Simulation summary

r2SCAN predicts that tetragonal Zn₅Pt₂Rh [I4/mmm] has an interband part of Im ε(ω) at a photon energy of 3 eV of 11 and an interband part of Im ε(ω) at a photon energy of 5 eV of 9.6.
r2SCAN gives YRhAl2 [Cmcm] a dip position in the reflection spectrum of 470 nm and a minimum reflectance of the dip of 46 %.
r2SCAN+U predicts that BaCo2Si2O7 [C2/c] has a mean net atomic charge of Ba from Bader analysis of 1.68 e, a mean net atomic charge of Co from Bader analysis of 1.39 e, a mean net atomic charge of Si from Bader analysis of 3.31 e and a mean net atomic charge of O from Bader analysis of -1.58 e.
r2SCAN+rVV10 predicts that rhombohedral AsP [R3̄m] has a nearest-neighbour bond length d(As–P) of 2.39 angstrom.
r2SCAN gives monoclinic Au₂Ba₈Ge [Cm] a germanium 4p occupation number per atom of 4.4 and a normalized first moment of the occupied Ge 4p projected density of states about EF of -1.17 eV.
r2SCAN gives tetragonal SnNiZr₄ [P4/mcc] a zirconium 4d occupation number per atom of 3.1, a normalized first moment of the occupied Zr 4d projected density of states about EF of -1.37 eV, a nickel 3d occupation number per atom of 8.8, a normalized first moment of the occupied Ni 3d projected density of states about EF of -2.40 eV, a tin 5s occupation number per atom of 1.3 and a normalized first moment of the occupied Sn 5s projected density of states about EF of -7.94 eV.
r2SCAN+rVV10 gives monoclinic IrNa₃Cl₇ [Cm] a mean net atomic charge of Na from Bader analysis of 0.89 e, a mean net atomic charge of Ir from Bader analysis of 1.25 e and a mean net atomic charge of Cl from Bader analysis of -0.56 e.
r2SCAN predicts that orthorhombic Al₃Zn₅ [Cmmm] has a nearest-neighbour bond length d(Zn–Al) of 2.75 angstrom.
r2SCAN gives Ca5Pb3 [P63mc] a theoretical band gap Eg of 0.15 eV.
r2SCAN+U predicts that BaCrP2O7 [P-1] has an electron effective mass in a direction tilted 3 degrees from the a axis of 15 m_0.
HSE06 predicts that Li2CrCl4 [C2/m] has a theoretical band gap Eg of 3.27 eV.
HSE06 predicts that cubic SnAgPtRh [F4̄3m] has a theoretical band gap Eg of 0.00 eV.
r2SCAN predicts that tetragonal Ag₂MgBa₅ [I4/mcm] has a plasma energy ħω_p of 1.45 eV, a square root of the mean-square Fermi velocity of 2.18 ×10⁵ m/s, a product of resistivity and mean free path of 55.4 ×10⁻¹⁶ Ω m², a lowest Drude plasma frequency of 1.40 eV, a maximum plasma energy ħω_p of 1.48 eV and a resistivity scaling figure of merit ρλ for the best axis of 53.5 ×10⁻¹⁶ Ω m².
r2SCAN predicts that orthorhombic Ru₂NiLa₄ [Fdd2] has a lanthanum 5d occupation number per atom of 2.2, a normalized first moment of the occupied La 5d projected density of states about EF of -1.93 eV, a lanthanum 4f occupation number per atom of 0.2, a normalized first moment of the occupied La 4f projected density of states about EF of -1.50 eV, a nickel 3d occupation number per atom of 8.9 and a normalized first moment of the occupied Ni 3d projected density of states about EF of -1.49 eV.
r2SCAN+SOC predicts that monoclinic VRbBrCl₄ [C2/m] has an orbital magnetic moment of vanadium with spins along the b axis of -0.005 μB, an orbital magnetic moment of bromine with spins along the b axis of 0.002 μB, a V orbital moment for magnetization along [0.44 0 1] of -0.015 μB and a Br orbital moment for magnetization along [0.44 0 1] of 0.003 μB.
HSE06 predicts that tetragonal Nb₂Ba₃S₇ [I4/mmm] has a theoretical band gap Eg of 0.00 eV.
r2SCAN predicts that orthorhombic RhLa₂B₁₀ [Pbam] has an elastic constant C11 of 382 GPa, an elastic constant C12 of 134 GPa, an elastic constant C13 of 55.4 GPa, an elastic constant C22 of 383 GPa, an elastic constant C23 of 53.7 GPa and an elastic constant C33 of 457 GPa.
r2SCAN predicts that Y2HfIr4Ga3 [P-4m2] has a mean net atomic charge of Y from Bader analysis of 1.84 e, a mean net atomic charge of Hf from Bader analysis of 1.64 e, a mean net atomic charge of Ir from Bader analysis of -1.54 e and a mean net atomic charge of Ga from Bader analysis of 0.27 e.
r2SCAN gives cubic BiK₃O₃ [I4̄3m] an electronic band gap at the r2SCAN level without SOC of 3.36 eV.
r2SCAN+U predicts that rhombohedral RhNiO₂ [R3̄m] has a compression modulus of 174 GPa.
r2SCAN gives hexagonal SnPtSm [P6̄2m] a compression modulus of 115 GPa.
r2SCAN gives orthorhombic Ni₃Sr [Pmmn] a mean atoms-in-molecules (AIM) basin volume for Sr of 20.3 Å^3 and a mean atoms-in-molecules (AIM) basin volume for Ni of 17.5 Å^3.
r2SCAN predicts that cubic WYSrKO₆ [F4̄3m] has a magnitude of the O quadrupole coupling constant of 0.959 MHz and a frequency of the uppermost O NQR line of 0.261 MHz.
HSE06 predicts that BaLaBiCuO5 [P4mm] has a max. abs. magnetic moment per Cu atom (within atomic spheres) of 0.69 μB.